DFT results

According to r2SCAN+rVV10, the reaction O-InMe2* + OH → O-InMe(OH)* + Me (ligand's substitution by a radical; following O-H* + InMe3 → O-InMe2* + CH4; the grafted In is bonded to one O and one OH of the surface) on hydroxylated bixbyite In$_{2}$O$_{3}$(111) surface with a bridging OH density of 3.4 nm⁻² (1.78 nm² cell) has a QTAIM (Bader) charge of the reacting In atom at the transition state of 1.52 e, a QTAIM (Bader) charge of the reacting C atom at the transition state of -0.26 e and a QTAIM (Bader) charge of the reacting O atom at the transition state of -1.22 e.
According to r2SCAN+rVV10, the etch step *AsH + HCl(g) → Cl (on 1 In) + *AsH-H (HCl splitting its H-Cl bond; once the site has reacted with 1 HCl) on bare In$_{0.5}$Ga$_{0.5}$As(110) slab (1.46 nm² cell) (remark: the alloy is an ordered stand-in; charges from the smooth valence density) has a net atomic charge of the reacting In in the TS from Bader analysis of 1.13 e, a net atomic charge of the reacting As in the TS from Bader analysis of -0.12 e, a net atomic charge of the reacting Cl in the TS from Bader analysis of -0.56 e and a net atomic charge of the reacting H in the TS from Bader analysis of 0.10 e.